Computed values

RbKTi₄W₁₀Bi₂ (P4mm, #99) by r2SCAN+rVV10 -> G 33 GPa, Young's modulus of elasticity 80 GPa
thallium iridate pyrochlore by DFT (r2SCAN) -> G 87 GPa, Young's modulus of elasticity 225 GPa
CsBa₇Hf₈N₁₆ (Amm2, #38) by DFT (r2SCAN) -> G 40 GPa, Young's modulus of elasticity 107 GPa
Ti₆BAs₂ (P6̄2m, #189) by DFT (r2SCAN) -> G 105 GPa, Young's modulus of elasticity 257 GPa
Mg₇O₆F₂ (P3̄m1, #164) by DFT (r2SCAN) -> G 44 GPa, Young's modulus of elasticity 110 GPa
CuReN₂ (P6̄m2, #187) by DFT (r2SCAN) -> G 116 GPa, Young's modulus of elasticity 305 GPa
Sr3LuScO6 (R-3c) by DFT (r2SCAN) -> G 62 GPa, Young's modulus of elasticity 155 GPa
LiMg₃IrPtGa₂ (P4̄m2, #115) by r2SCAN+rVV10 -> G 37 GPa, Young's modulus of elasticity 100 GPa
Ba₂PdS₂F₂ (Cmcm, #63) by r2SCAN+rVV10 -> G 20 GPa, Young's modulus of elasticity 52 GPa
Hf₃C₂Bi₂ (R3̄m, #166) by DFT (r2SCAN) -> G 30 GPa, Young's modulus of elasticity 77 GPa
LiScTi2O6 (R3) by DFT (r2SCAN) -> G 80 GPa, Young's modulus of elasticity 204 GPa
Ce₄NiSb₄ (I4̄2m, #121) by DFT-LDA -> G 38 GPa, Young's modulus of elasticity 96 GPa